First-principles data

| formula | space group | system | method | remark | result |
|---|---|---|---|---|---|
| wurtzite AlN alloyed with Be and Ge at 8.33% and 8.33% of the cation sites, respectively | - | 0 GPa, Al₄₀Be₄Ge₄N₄₈ quasirandom supercell, single configuration, one polar domain | r²SCAN+rVV10 | not checked against measurements | piezoelectric coefficient e33 1.40 C/m2; piezoelectric coefficient e31 -0.54 C/m2; piezoelectric coefficient e15 -0.27 C/m2; effective piezoelectric stress coefficient e31,f of a clamped film -0.93 C/m2 |
| an extra Na atom in amorphous Ti37Al27C36 | - | relaxed from the largest voids, mean over sites | PBEsol on r²SCAN geometries | the same calculation in r2SCAN missed its lab check; a learned potential made the glass; the glass settled further at some sites; other atoms move most in some hops; single hops understate the barrier to diffusion | E_m of the easiest single hop 1.02 eV; saddle-point solution energy of the lowest-barrier hop vs. bulk Na 2.86 eV |
| the reaction Ru(EtCp)* + O* → Ru(cyclo[C(CH2CH3)CCHCHCH])* + OH* on Ru(10-15) | - | - | RPBE//rev-vdW-DF2 | the barrier may be far too high, as the path may not begin at the reactant's lowest pose | E_a relative to separately adsorbed reactants 1.59 eV |
| bare TiN(100) surface | - | ZrCl4 adsorbed on a full inhibitor layer of butanethiol (bound by BuSH → C4H9S* + ½ H2; 5.6 per nm²), less one molecule per cell,, supercell area of 1.78 nm² | transition-state theory on optB88-vdW//r²SCAN+rVV10 | not checked against measurements; its electronic state is in doubt; the reference layer relaxed to a lower form; with estimated vibrations | log10 of the rate coefficient for molecular desorption in s⁻¹ at 150 °C 11.7; log10 of the rate coefficient for molecular desorption in s⁻¹ at 250 °C 12.6 |
| amorphous mixed oxide of indium, gallium and zinc in the atomic proportions 4:1:1 | - | In atom (bonded to 5 O and 1 H; to 5 O without the defect; 2.12 Å from the defect) at interstitial H (charge -1; as H on metal; nearest metals In at 1.8 Å, In at 2.1 Å, Zn at 2.2 Å, Zn at 2.8 Å and Ga at 3.0 Å) | r²SCAN | not checked against measurements; a learned potential made the glass; the structure isn't a minimum in HSE06; usually not the lowest form at this charge; without the cell's charged background, about 0.2 eV higher per unit of positive charge; with the core hole its sign may differ | initial-state chemical shift of the In 1s binding energy from its mean in the defect-free film -0.15 eV; initial-state indium 1s core-electron binding energy minus that of the same atom without the defect -0.13 eV |
| hydroxylated (111) facet of bixbyite-structured In₂O₃ with 3.4 bridged OH groups/nm² | - | band of the antisymmetric Mo-O stretch of O bonded to In and Mo (2 modes per cell) at the reacting site after the step O-H* + MoO2Cl2 → O-MoO2Cl* + HCl, simulation cell of 1.8 nm² | rev-vdW-DF2 | not checked against measurements; the product may have lower forms | per-cell infrared absorption intensity for light polarized normal to the surface 5.8 km/mol |
| alpha-Al₂O₃ | R3̄c | copper in an interstitial position, charge 0, spin 1/2, about C1 symmetry, nucleus: O with 3 Al at 1.80 to 1.89 Å and 1 Cu at 2.03 Å, 2.45 Å from the atom with the most spin | DD-PBE0 on HSE06 geometries | this charge is never the stable one | ¹⁷O isotropic hyperfine coupling constant -198 MHz; ¹⁷O dipolar hyperfine coupling T (A∥ = a_iso + 2T) -19.1 MHz; net spin within the atom's Voronoi cell 0.129 electrons |
| methylated amorphous SiO2 (a model of SiOCH), with 2.8 Si-CH3 and 1.4 OH per nm² | - | reaction O-H* + CoCp2 → O-Co(C5H5)* + CpH (CoCp2 = bis(cyclopentadienyl)cobalt) at a full inhibitor layer of acetic acid (bound by AcOH + OH* → C2H3O2* + H2O; 0.7 per nm²), 1.45 nm² cell, gas at 10 Pa | transition-state theory on optB88-vdW//r²SCAN+rVV10 | not checked against measurements; one patch of a glass that a learned potential made; the slab may have a lower form; with estimated vibrations | −k_B d ln k_des/d(1/T) of the gaseous product at 250 °C 1.11 eV; lg(k_des/s⁻¹) for gaseous product desorption, T = 250 °C 8.5 |